First-principles data

Rb2AgFeCl6 (Fm-3m) / r2SCAN+U+rVV10 shifted to the HSE06 gap / long-wavelength limit of the optical refractive index n_∞: 2.04 / high-frequency dielectric constant: 4.15 / n(589 nm): 2.33 / photon energy at which the direct absorption coefficient reaches 1 μm⁻¹: 2.51 eV / calculated absorption onset relative to the band gap: 0.46 eV / photon energy at which the direct absorption coefficient reaches 10 μm⁻¹: 2.56 eV
SnCa3F2 (Cmcm, No. 63) / r2SCAN shifted to the HSE06 gap / long-wavelength limit of the optical refractive index n_∞: 3.07 / high-frequency dielectric constant: 9.43 / n(589 nm): 5.02 / double refraction at long wavelengths: 0.469 / birefringence at 589 nm: 2.132 / photon energy at which the direct absorption coefficient reaches 1 μm⁻¹: 1.74 eV
C14H13F2N3O2S (P-1) / r2SCAN+rVV10 shifted to the HSE06 gap / long-wavelength limit of the optical refractive index n_∞: 1.80 / high-frequency dielectric constant: 3.24 / n(589 nm): 1.89 / double refraction at long wavelengths: 0.319 / birefringence at 589 nm: 0.454 / Abbe coefficient: 7.6
CuTbSrS3 (Cmcm, No. 63) / r2SCAN shifted to the HSE06 gap / long-wavelength limit of the optical refractive index n_∞: 2.42 / high-frequency dielectric constant: 5.85 / n(589 nm): 2.56 / double refraction at long wavelengths: 0.085 / birefringence at 589 nm: 0.095 / photon energy at which the direct absorption coefficient reaches 1 μm⁻¹: 2.87 eV
TiCrFeGa (F-43m) / r2SCAN shifted to the HSE06 gap / long-wavelength limit of the optical refractive index n_∞: 4.27 / high-frequency dielectric constant: 18.2 / n(589 nm): 5.29 / photon energy at which the direct absorption coefficient reaches 1 μm⁻¹: 1.92 eV / calculated absorption onset relative to the band gap: 1.02 eV / photon energy at which the direct absorption coefficient reaches 10 μm⁻¹: 2.37 eV
CrScO2Br2 (Pmm2, No. 25) / r2SCAN+U+rVV10 shifted to the HSE06 gap / long-wavelength limit of the optical refractive index n_∞: 2.04 / high-frequency dielectric constant: 4.18 / n(589 nm): 2.12 / double refraction at long wavelengths: 0.178 / birefringence at 589 nm: 0.188 / Abbe coefficient: 19
Ru4Sr5O15 (P-3c1, No. 165) / r2SCAN shifted to the HSE06 gap / long-wavelength limit of the optical refractive index n_∞: 2.72 / high-frequency dielectric constant: 7.39 / n(589 nm): 3.71 / double refraction at long wavelengths: 0.059 / birefringence at 589 nm: 0.055 / photon energy at which the direct absorption coefficient reaches 1 μm⁻¹: 1.93 eV
Rb2KHoF6 (P21/c) / r2SCAN shifted to the HSE06 gap / long-wavelength limit of the optical refractive index n_∞: 1.42 / high-frequency dielectric constant: 2.01 / n(589 nm): 1.42 / double refraction at long wavelengths: 0.002 / birefringence at 589 nm: 0.002 / Abbe coefficient: 100